Simulation summary

According to PBE, the neutral tellurium vacancy in SSe₂TeZn₄ (space group P3m1) (32-atom cell) has a mean outward NN displacement Δr around the defect of -0.256 angstrom and a maximum atomic displacement in the host lattice of 0.602 angstrom.